DFT results

According to DFT-HSE06, near-interfacial H_i defect in an a-SiO<sub>2</sub>/a-InGaZnO<sub>4</sub> stack (d = 0.3 Å from interface 2 into a-SiO<sub>2</sub>, bonding: 1 O (q = +1), 1 In + 1 Zn (q = -1)) (remark: one site in one model) has a total spin magnetization in charge state -1 of 0.00 μB, a nearest-neighbor distance of the H atom, to Zn, charge state -1 of 1.796 angstrom and an IAO partial charge on H (charge state -1) of -0.31 e.
According to RPBE//rev-vdW-DF2, the reaction CH2CO* → CH2* + CO* on Ru(10-11) (remark: the saddle is mainly another motion than the bond's breaking) has a forward activation barrier from the adsorbed reactant of 0.72 eV and an E<sub>TS</sub> relative to the gas-phase reactant of -0.78 eV.
According to DFT-HSE06, V_O + H near the interface of a-Al<sub>2</sub>O<sub>3</sub> on a-In<sub>3</sub>GaZn<sub>2</sub>O<sub>8</sub> (d<sub>int</sub> = 1.3 Å (in a-Al<sub>2</sub>O<sub>3</sub>, from interface #1)) (remark: one site in one model; the passivant doesn't stay bonded at the defect; its depth differs with its charge) has a total spin magnetization in charge state +3 of 0.00 μB, a nearest-neighbor distance of the H atom, to O, charge state +3 of 0.963 angstrom and an IAO partial charge on H (charge state +3) of 0.42 e.
At the r2SCAN+rVV10 level, antipolar orthorhombic (Pbca) HfO2 with Al on 6.25% of the cation sites, Sc on 6.25% of the cation sites and compensating vacancies on 3.12% of the O sites (stress-free, one quasi-random Hf28Al2Sc2O62 cell) shows an average AIM (Bader) charge of Al of 2.60 e, an average AIM (Bader) charge of Hf of 2.72 e, an average AIM (Bader) charge of Sc of 2.12 e and an average AIM (Bader) charge of O of -1.38 e.
At the PBEsol + Boltzmann transport with a constant mean free path level, orthorhombic Cs<sub>2</sub>Cu<sub>5</sub>Se<sub>4</sub> [Cmcm, orthorhombic] (crystal structure from r2SCAN, cell edges a, c, b in order of increasing length) (remark: the same calculation in r2SCAN missed its lab check; so anisotropic that a polycrystal's value can lie far from the mean; numerically unsure, as it hardly conducts in one direction) shows an apparent carrier concentration from the magnitude of the mean Hall coefficient at 295 K of 0.190 ×10²² cm⁻³.
At the DFT-PBEsol level, CsCl-type LiAg [Pm-3m, cubic] (remark: not checked against measurements) shows a product of bulk resistivity and electron mean free path, ρ₀λ, for constant mean free path of 9.33 ×10⁻¹⁶ Ω m².
At the RPBE level, a germanium substitutional on silicon in ε-cobalt monosilicide (remark: a doubtful electronic state; not checked against measurements) shows a V<sub>rel</sub> of 3.2 Å3, a strain derivative of the formation energy under tensile biaxial strain in the (001) plane of -50 meV/% and a ∂E<sub>form</sub>/∂ε for [100] uniaxial loading with free lateral relaxation, tensile strain positive of -18 meV/%.
At the r2SCAN+rVV10 level, an unsupported (110) nanosheet comprising 8 cationic layers of m-HfO<sub>2</sub> (P21/c) (2 H<sub>2</sub>O adsorbed on each surface per 38 Å² cell) (remark: not checked against measurements; sensitive to the arrangement of H; the k-mesh can miss a band edge) shows a two-surface average ionization energy (IE) of 5.75 eV, an average electron affinity (EA) of the top and bottom surfaces of 1.08 eV and a calculated band gap E<sub>g</sub> (counting any surface states) of 4.67 eV.
According to ωB97M-V//ωB97X-D3(BJ), the SiClBrI⁻ + Cl dissociation channel of electron attachment to an isolated SiCl<sub>2</sub>BrI molecule (remark: not checked against measurements) has a 0 K thermochemical limit for the reaction of 1.33 eV.
According to r2SCAN+rVV10, the etch reaction LaF3(s) + 2 NMe3(g) → LaF3(NMe3)2(g) of crystalline LaF<sub>3</sub> [P-3c1] has an overall energy of reaction per atom etched of 2.49 eV.
At the r2SCAN molecular dynamics level, one impact of a neutral 15 eV He atom on bare W(100) (incident along the normal, on a line that passes 0.70 Å from W at the top and 1.64 Å from W 1.5 Å below the top, slab at 0 K, depths below the host's highest atom, negative above it) (remark: one trajectory, not a mean) shows a projectile nearest-neighbour distance after 0.5 fs of 3.49 angstrom, a projectile nearest-neighbour distance after 2.9 fs of 2.86 angstrom, a projectile nearest-neighbour distance after 5.3 fs of 2.23 angstrom, a projectile nearest-neighbour distance after 7.8 fs of 1.63 angstrom, a projectile nearest-neighbour distance after 10.6 fs of 1.18 angstrom and a projectile nearest-neighbour distance after 11.1 fs of 1.18 angstrom.
According to r2SCAN-D4//ωB97X-D3(BJ), gaseous VO(OMe) (name: methoxooxovanadium) (remark: not checked against measurements) has a vertical ionisation energy (VIE) of 8.02 eV, an adiabatic IE of 7.29 eV, an E(neutral) − E(anion) with both at the neutral equilibrium geometry of 1.30 eV, an adiabatic electron affinity (AEA) of 1.51 eV and an anion VDE of 1.45 eV.